First-principles data

We ran transition-state theory on optB88-vdW//r2SCAN+rVV10 on the reaction C5HF6O2* + H2 → Hhfac + H* at a full inhibitor layer of hexafluoroacetylacetone (enol) (bound by Hhfac → C5HO2F6* + ½ H2; 2.0 per nm²) on clean W(110) (1.48 nm² cell, gas at 10 Pa) (remark: r2SCAN+rVV10 missed its lab check on layers' densities and losses; the adsorbed molecule has a nearly broken bond) and found that its log10 of the net rate per site in s⁻¹, ignoring competing reactions (150 °C) is -35.4, its log10 of the net rate per site in s⁻¹, ignoring competing reactions (250 °C) is -24.8, its log10 of the net rate per site in s⁻¹, ignoring competing reactions (350 °C) is -18.4 and its log10 of the net rate per site in s⁻¹, ignoring competing reactions (450 °C) is -14.5.

We ran scalar-relativistic r2SCAN on a two-atom system of uncharged Mg and Ba in free space (lowest electronic state found) and found that its highest occupied orbital energy (1.1 Å apart) is -3.23 eV, its highest occupied orbital energy (1.2 Å apart) is -3.20 eV, its highest occupied orbital energy (1.3 Å apart) is -3.40 eV, its highest occupied orbital energy (1.4 Å apart) is -3.38 eV, its highest occupied orbital energy (1.5 Å apart) is -3.41 eV and its highest occupied orbital energy (1.6 Å apart) is -3.43 eV.

We ran rev-vdW-DF2 on PF* → F* + P* on Si-terminated Mo$_3$Si(110) (remark: not checked against measurements) and found that its reaction energy (each species adsorbed separately) is -1.30 eV.

When gaseous AlCl2(NHiPr) is calculated with PBE0-D3(BJ), the dipole moment is 2.46 D, the HOMO energy is -7.29 eV, the calculated HOMO-LUMO gap is 6.40 eV, the zero-point energy is 300.1 kJ/mol, the standard entropy at 298 K is 410 J/(mol K) and the harmonic wavenumber of the strongest infrared band is 611 cm-1.

We ran transition-state theory on HSE06-D3(BJ)//r2SCAN+rVV10 on the reaction [C5H7O2]* + Mo(NMe2)4 → NMe2* + [C5H7O2]Mo(NMe2)3 (Mo(NMe2)4 = tetrakis(dimethylamido)molybdenum) at a full inhibitor layer of acetylacetone (enol) (bound by Hacac + NH2* → C5H7O2* + NH3; 3.4 per nm²), less one molecule per cell, on a-Si$_3$N$_4$ with 4.3 NH$_2$/nm² and 4.3 NH/nm² (1.16 nm² cell, gas at 10 Pa) (remark: not checked against measurements; from a constrained structure, not a true saddle; its edge-sharing tetrahedra may be unusually reactive; one patch of a glass that a learned potential made; the final products' energy is unknown; the slab has a lower form; with estimated vibrations) and found that its log10 of the net rate per site in s⁻¹, ignoring competing reactions (150 °C) is -47.7, its log10 of the net rate per site in s⁻¹, ignoring competing reactions (250 °C) is -39.1 and its log10 of the net rate per site in s⁻¹, ignoring competing reactions (350 °C) is -33.2.

When a ligand-transfer intermediate in the gas-phase reaction RuF₅ + AlCl₃ → RuClF₄ + AlCl₂F (quartet, with both the old and the new bonds, off the path) is calculated with r2SCAN-D4//ωB97X-D3(BJ) (remark: not checked against measurements; spin-contaminated), the enthalpy at 298 K relative to the separated reactants is -204.7 kJ/mol.

We ran GGA-PBEsol on an interstitial Al atom in wurtzite GaN (space group #186) (charge +3) and found that its distance from Al to Ga (the 4th to 6th nearest Ga) is 2.55 Å and its stretching force constant between Al and Ga (the 4th to 6th nearest Ga) is 6.2 eV/Å².

We ran DLPNO-CCSD(T)/CBS//B3LYP-D4 plus ωB97M-V/SMD solvation on the aqueous reaction between the OH⁻ anion and Si(OH)$_2$F-CH$_2$SiH$_3$ (a cluster analogue of SiC or SiCO) that breaks the Si–C linkage (3 further explicit waters, etchant at 1 mol/L, associative path) (remark: this method missed its lab check) and found that its Gibbs energy barrier at 25 °C (largest rise from the reactants or any minimum reached first) is 116.3 kJ/mol and its log10 of the Eyring rate per bond in s⁻¹ (25 °C, 1 mol/L of etchant) is -7.6.

We ran LAK on r2SCAN geometries on an O atom (bonded to 1 In, 1 Ga and 1 Zn at 1.80 to 2.06 Å) in InGaZnO$_4$ in the amorphous phase (defect-free, quenched sample 3) (remark: such values missed their lab check; a learned potential made the glass) and found that its quadrupole coupling C_Q of ¹⁷O is 5.16 MHz.

We ran rev-vdW-DF2//r2SCAN+rVV10 on the reaction Si3H8 → SiH(SiH3)2* + H* on unpassivated, adsorbate-free p(2x2) Si(100) with asymmetric surface dimers (1.18 nm² cell) (remark: not checked against measurements) and found that its reaction energy (from the separated reactants to the adsorbed products) is -2.27 eV.

When the reaction O-H* + HfCl4 → O-HfCl3* + HCl at a full inhibitor layer of trimethoxy(propyl)silane (bound by Si(nPr)(OMe)3 + H* → SiC5H13O2* + CH4O; 1.8 per nm²) on TiN(111) covered by a complete O layer continuing the N sublattice, with H on one third of the O atoms (1.62 nm² cell, gas at 10 Pa) is calculated with transition-state theory on rev-vdW-DF2//r2SCAN+rVV10 (remark: not checked against measurements; an unconfirmed saddle; other bonds change too; the separated products may be too high; with estimated vibrations), the log10 of the net rate per site in s⁻¹, ignoring competing reactions (150 °C) is -5.4, the log10 of the net rate per site in s⁻¹, ignoring competing reactions (250 °C) is -4.7 and the log10 of the net rate per site in s⁻¹, ignoring competing reactions (350 °C) is -4.2.

When diffusion of F along the fcc Al Σ5 (210)[001] symmetric tilt GB is calculated with GGA-PBEsol (remark: the same calculation in r2SCAN missed its lab check), the segregation energy from its most stable site in bulk Al (negative if bound) is -0.65 eV.